According to SevenNet-0 (machine-learned potential), orthorhombic RbTlCu2I4 (space group I222) has a volume of 44.3 Å³ per atom.
At the hybrid DFT (HSE06) level, orthorhombic Ca2Y2AgAuTe6 (space group Amm2) ((001) plane strained biaxially by +2%, remaining dimensions unchanged) shows a computed smallest direct gap of 1.595 eV.
According to DFT (LDA), hexagonal TaRuCo (space group P63/mmc) has a formation energy of -0.33 eV per atom.
According to DFT (r2SCAN), tetragonal CaNbP (space group P4/nmm) has a density of 4.511 g/cm³, a mean distance to the nearest neighbour of 2.760 Å, a lattice constant a of 3.975 Å, a lattice constant c of 7.641 Å and a mean distance from the Nb site to its 8 nearest neighbours of 2.735 Å.
At the HSE06+D3(BJ) level, triclinic Nb2O2IBr3 (space group P1) shows a shear modulus (Hill average) of 26.20 GPa, a Young's modulus (Hill average) of 63.46 GPa, a highest zone-centre vibration of the computed cell of 532.3 cm⁻¹, an energy of mixing from NbOBr2 and NbOI2 in the C2 structure of 2.598 meV/atom and a Poisson's ratio (Hill average) of 0.211.
According to DFT (r2SCAN), Ti2Ge5C7 (space group R3m) (-1.2% biaxial strain in the (0001) plane) has a lattice constant a of 3.221 Å, a lattice constant c of 56.45 Å, a density of 5.332 g/cm³, a mean distance to the nearest neighbour of 1.976 Å, a shortest distance from C to its first shell of neighbours of 1.963 Å and a longest distance from C to its first shell of neighbours of 2.069 Å.
According to r2SCAN+D3(BJ)-ATM, orthorhombic Ba2SrO3 (space group Immm) (remark: doubtful: it includes the strain energy of another functional's geometry) has a formation energy of -2.87 eV per atom.
At the MACE-MPA-0 (machine-learned potential) level, rhombohedral Sr4SnTe5 (space group R-3m) shows a formation energy of -1.46 eV per atom.